First-principles data

cubic CrMnRhSi in F-43m by DFT (r2SCAN) -> Im ε_inter at ħω = 0.5 eV 16, Im ε_inter at ħω = 0.75 eV 21, Im ε_inter at ħω = 1 eV 19, Im ε_inter at ħω = 1.25 eV 19, Im ε_inter at ħω = 1.5 eV 22, Im ε_inter at ħω = 2 eV 16
monoclinic Zr2Ni2Zn3 in C2/m by DFT (r2SCAN) -> Im ε_inter at ħω = 3 eV 14, Im ε_inter at ħω = 5 eV 8.3
cubic Cu6GaO8 in Fm-3m by DFT (r2SCAN) -> Im ε_inter at ħω = 0.5 eV 12, Im ε_inter at ħω = 0.75 eV 14, Im ε_inter at ħω = 1 eV 9.4, Im ε_inter at ħω = 1.25 eV 6.4, Im ε_inter at ħω = 1.5 eV 5.4, Im ε_inter at ħω = 2 eV 2.7
hexagonal Hf5CuPb3 in P63/mcm by DFT (r2SCAN) -> Im ε_inter at ħω = 0.5 eV 79, Im ε_inter at ħω = 0.75 eV 32, Im ε_inter at ħω = 1 eV 20, Im ε_inter at ħω = 1.25 eV 22, Im ε_inter at ħω = 1.5 eV 18, Im ε_inter at ħω = 2 eV 17